Calculated properties

Within ωB97M-V//ωB97X-D3(BJ), gaseous RhCp(thf) (name: (cyclopentadienyl)(tetrahydrofuran)rhodium) (remark: not checked against measurements; a ground state's spin is unsure) is found to have an adiabatic electron affinity (anion is a weakly bound complex of fragments) of 0.01 eV and a VDE (fragmented anion, loosely held together) of 0.73 eV. A Zn atom (bonded to 4 O; 2.81 Å from the defect) at interstitial H (charge +1; as a hydroxyl; nearest metals Ga at 2.4 Å, Ga at 2.5 Å, Zn at 2.8 Å, Zn at 2.9 Å and Zn at 3.3 Å) in amorphous ternary oxide containing gallium and zinc in a mole ratio of 2 to 1 was studied in r2SCAN (remark: such values missed their lab check; a learned potential made the glass; includes a lasting rearrangement of the glass), where its ⁶⁷Zn quadrupole coupling constant (C_Q) equals -38.9 MHz and its asymmetry parameter of the nuclear quadrupole interaction equals 0.50. Within rev-vdW-DF2, solid Zn2(C11H17)2 (C11H17 has SMILES CCc1c(C)c(C)[c-](C)c1C) (molecular crystal, sp. gr. P-1, Z(primitive) = 2) is found to have a mass density of 1.390 g/cm3. Within r2SCAN, a Zn atom (neighbours O at 1.91, 1.92 and 1.97 Å; nearest metal Ga at 2.76 Å; 1.77 Å from the defect) at an O vacancy (charge +1; the missing O was bonded to 2 Ga and 1 Zn; nearest metals Ga at 1.6 Å, Zn at 1.8 Å, Ga at 2.1 Å, Zn at 3.4 Å and Zn at 3.4 Å) in amorphous ternary oxide containing gallium and zinc in a mole ratio of 1 to 5 (remark: not checked against measurements; a learned potential made the glass; the isotropic part lacks core polarization; this form is never the stable one in HSE06) is found to have an A_iso(⁶⁷Zn) of 48.7 MHz, a ⁶⁷Zn hyperfine coupling Axx (smallest-magnitude principal value) of 35.1 MHz, an intermediate-magnitude principal value of the ⁶⁷Zn hyperfine tensor of 42.9 MHz and a principal ⁶⁷Zn HFCC (largest in magnitude) of 68.1 MHz. Rhodium on a lattice site in Si-I was studied in HSE06 (remark: less sure for a partly filled d or f shell), where its E(+/0) - E_VBM equals 0.54 eV and its E_CBM - E(+/0) equals 0.60 eV. In the lab, Si (Fd-3m) shows a defect level below the conduction band of 0.54 eV (for Rh, donor, substitutional, hydrogenated sample) and a defect level below the conduction band of 0.52 eV (single crystal, for Rh, donor, substitutional, quenched sample). an adlayer of atomic O on Ni-terminated δ-Ni2Si(100) (axes b < a < c) (supercell area of 1.05 nm²) was studied in RPBE//rev-vdW-DF2 (remark: not checked against measurements; the surface itself rearranges; may be far too high, as forms that rebuild the surface were set aside), where its adlayer formation energy per adsorbate at 12.4/nm², with gas-phase O2 as the reference state equals -1.97 eV and its adlayer formation energy per adsorbate at 13.4/nm², with gas-phase O2 as the reference state equals -1.91 eV. IrGe4 (P3_121) (r2SCAN-relaxed structure) was studied in r2SCAN with spin–orbit coupling + Boltzmann transport with a constant mean free path (remark: not checked against measurements), where its transverse orbital magnetoresistance Δρ/ρ at Bλ = 100 T nm (averaged over three axes) equals 2.4 %, its transverse orbital magnetoresistance Δρ/ρ at Bλ = 1000 T nm (averaged over three axes) equals 96 %, its longitudinal orbital MR ratio [ρ(B) − ρ(0)]/ρ(0) at Bℓ = 100 T nm, three-axis mean equals 1.3 % and its longitudinal orbital MR ratio [ρ(B) − ρ(0)]/ρ(0) at Bℓ = 1000 T nm, three-axis mean equals 40 %. An O atom (bonded to 4 Ga; to 3 Ga without the defect; 3.73 Å from the defect) at an O vacancy holding two H (charge +2; as one H on metal and a hydroxyl; the missing O was bonded to 3 Ga; nearest metals Ga at 1.8 Å, Ga at 1.9 Å, Ga at 2.2 Å, Ga at 3.4 Å and Ga at 3.7 Å) in amorphous ternary oxide containing gallium and zinc in a mole ratio of 5 to 1 was studied in LAK on r2SCAN geometries (remark: such values missed their lab check; a learned potential made the glass), where its ¹⁷O C_Q equals 3.17 MHz. Au adatom on free-standing DV-graphene with 4 rim C atoms exchanged for O (adsorbed state, relaxed) was studied in r2SCAN+rVV10 (remark: the spin state depends on the k-mesh), where its Hirshfeld spin population of Au, N↑ − N↓ equals 0.00 Bohr magnetons and its total magnetic moment equals 0 Bohr magnetons. Pt_6 cluster adsorbed on a freestanding MoS2 monolayer with a top-side S vacancy concentration of 1/16 (most stable structure located, not reacted with the substrate) was studied in HSE06+D3(BJ)//r2SCAN+rVV10 (remark: the same calculation in r2SCAN+rVV10 missed its lab check; each separated part has a vacancy of its own), where its per-atom dissociation energy of the supported cluster into isolated adatoms equals -1.36 eV and its fragmentation energy into adsorbed clusters of 4 and 2 atoms equals 0.20 eV. Within r2SCAN-D4//ωB97X-D3(BJ), electron ionization of gaseous Rh(CO)(NO) with neutral loss of Rh(CO) to leave NO⁺ and 2 free electrons (remark: not checked against measurements) is found to have a minimum energy thermochemically required for the reaction at 0 K of 12.49 eV. the dissociation of gaseous Ru(OH)4 into Ru(OH)3 and OH was studied in PBE0-D3(BJ)//ωB97X-D3(BJ) (remark: not checked against measurements), where its bond dissociation energy at 0 K equals 2.78 eV.